formula	space group	system	method	remark	result
ordered In0.25Ga0.75S	#160	substitutional tin on the gallium site (site 1 of 3), 1 of 12 replaced	r2SCAN+D3(BJ)	doubtful: the moment doesn't fit the electron count, so bands are partly filled on this k-mesh	net spin moment of the cell 0.704 μB; largest spin moment on one atom 0.100 μB
SrAg2GeS4	#31	-	DFT (PBEsol)	-	lowest optical phonon at the zone centre (negative if imaginary) 22.14 cm⁻¹
ordered In0.875Ga0.125Se	#160	-	rVV10	-	volume 30.0 Å³/atom
CaNiN	P42/mmc	-	HSE12	-	density of states within about 0.4 eV of the Fermi level 0.329 states/eV per atom
RuCo2NiAl4	P4/mmm	neutral N interstitial, 32-atom cell, from the pure elements	r2SCAN meta-GGA	-	defect formation energy 1.46 eV
RbGaPH(11-20) surface	#156	3.9-Å-thick slab	r2SCAN+D3(BJ)	-	surface energy 0.49 J/m2
Al3Ga3N2P3As	#8	-	r2SCAN meta-GGA	-	energy of formation -0.57 eV/atom
MgTiZn	P4/nmm	-	HSE06 hybrid DFT	-	density of states within about 0.2 eV of the Fermi level 0.470 states/eV per atom
WTiO4	#26	substitutional nitrogen on the oxygen site (next to 2 W), 1 of 16 replaced	DFT (PBEsol)	-	density of states within about 0.4 eV of the Fermi level 0.434 states/eV per atom
La2AgGa10	#12	-	DFT (PBEsol)	doubtful: it relaxed to a cell whose proportions differ from the given one's by over 8%	calculated band gap 0.00 eV
ScIn2AlGaN5	#8	-	PET-MAD-S 1.6+D3(BJ) (machine-learned potential)	-	volume 13.2 Å³/atom
MnRh5Cu2	#139	neutral manganese vacancy, 32-atom supercell, elemental reference states	r2SCAN+rVV10	-	defect formation energy 3.04 eV